DFT results

| Formula | Case | Theory | Remark | Energy change on adsorption of the intact molecule (negative if bound) [eV] |
|---|---|---|---|---|
| a-Al2O3 slab with 7.2 surface OH per nm² | Mo(CO)6 adsorbed on a full inhibitor layer of butylamine (bound by BuNH2 + OH* → C4H10N* + H2O; 3.6 per nm²), 1.11 nm² supercell | optB88-vdW//r2SCAN+rVV10 | not checked against measurements; one patch of a glass that a learned potential made; the slab has a lower form | -0.66 |
| clean ruthenium (0001) surface | Hf(NO3)4 adsorbed on a full inhibitor layer of aniline (bound by aniline → C6H6N* + ½ H2; 1.9 per nm²), 1.57 nm² supercell | optB88-vdW//r2SCAN+rVV10 | not checked against measurements | -3.26 |
| clean tungsten (110) surface | trichloro(cyclopentadienyl)hafnium adsorbed on a full inhibitor layer of acetic acid (bound by AcOH → C2H3O2* + ½ H2; 7.4 per nm²), 1.48 nm² supercell | rev-vdW-DF2//r2SCAN+rVV10 | not checked against measurements | -0.51 |
| amorphous SiO2 with 4.1 OH per nm² | bis(ethylcyclopentadienyl)ruthenium adsorbed on a full inhibitor layer of HCOOH (bound by HCOOH + OH* → CHO2* + H2O; 4.1 per nm²), less one molecule per cell,, 1.45 nm² cell | r2SCAN+rVV10 | not checked against measurements; one patch of a glass that a learned potential made; the slab has a lower form | -0.88 |
| AlN(0001) with 0.75 ML NH2 + 0.25 ML NH3 on the surface Al atoms | MoF6 adsorbed, 1.00 nm² supercell | r2SCAN+rVV10 | not checked against measurements; includes a surface proton's move; the polar slab has an unscreened field | -1.55 |
| disordered RuO2 layer on Ru(0001), with 3.8 OH per nm² (a model of ruthenium's native oxide) | MoF6 adsorbed, 1.57 nm² cell | r2SCAN+rVV10 | not checked against measurements; a structure isn't fully relaxed; one patch of a glass that a learned potential made; the reference surface relaxed to a lower form | -1.59 |
| clean TiN (100) facet | MoO2Cl2 adsorbed on a full inhibitor layer of diethyl sulfide (bound by Et2S → C2H5S* + C2H5*; 2.2 per nm²), 1.78 nm² supercell | optB88-vdW//r2SCAN+rVV10 | not checked against measurements | -2.77 |
| clean molybdenum (110) surface | MoO2Cl2 adsorbed on a full inhibitor layer of HCOOH (bound by HCOOH → CHO2* + ½ H2; 7.2 per nm²), 1.54 nm² supercell | optB88-vdW//r2SCAN+rVV10 | not checked against measurements; the adsorbed precursor is ionized, so this holds only at about one per cell | -0.79 |
| clean cobalt (0001) surface | bis(ethylcyclopentadienyl)ruthenium adsorbed on a full inhibitor layer of butanethiol (bound by BuSH → C4H9S* + ½ H2; 6.1 per nm²), 1.47 nm² supercell | r2SCAN+rVV10 | not checked against measurements | -0.50 |
| amorphous Si3N4 surface with 4.3 NH2 nm⁻² and 4.3 NH nm⁻² | dimethylbis(methylcyclopentadienyl)hafnium adsorbed on a full inhibitor layer of acetylacetone (enol) (bound by Hacac + NH2* → C5H7O2* + NH3; 3.4 per nm²), less one molecule per cell,, 1.16 nm² supercell | rev-vdW-DF2//r2SCAN+rVV10 | not checked against measurements; one patch of a glass that a learned potential made; the slab has a lower form | -0.81 |
| model native oxide of Cu: Cu2O(100), bridging OH coverage 5.6 per nm² | bis(ethylcyclopentadienyl)ruthenium adsorbed on a full inhibitor layer of aniline (bound by aniline + OH* → C6H6N* + H2O; 4.2 per nm²), less one molecule per cell,, 1.43 nm² supercell | HSE06-D3(BJ)//r2SCAN+rVV10 | not checked against measurements | -0.85 |
| clean copper (111) surface | pivalic acid adsorbed, 0.88 nm² supercell | RPBE//r2SCAN+rVV10 | not checked against measurements | 0.27 |